DFT results

1. TS of the protolysis GaF3(g) + PH3(g) → Ga(PH2)F2(g) + HF(g), singlet pathway: ωB97X-D3(BJ) breaking gallium–fluorine bond distance 1.97 Å, MBO of the breaking Ga–F bond 0.51, breaking hydrogen–phosphorus bond distance 1.66 Å, MBO of the breaking H–P bond 0.56, forming Ga–P bond length 2.33 Å, Mayer bond order of the forming Ga-P bond 0.83